r²SCAN on HSE06 geometries gives the iron-magnesium pair (Fe_Ga–Mg_Ga) in gallium nitride (GaN) (charge 0, spin 2, about Cs symmetry, nucleus: Ga with 4 N at 1.93 to 1.96 Å, 3.2 Å from the atom with the most spin, mean of 2 alike) a ⁶⁹Ga quadrupole coupling constant of 9.30 MHz and a Voronoi spin population of the atom of 0.018 electrons.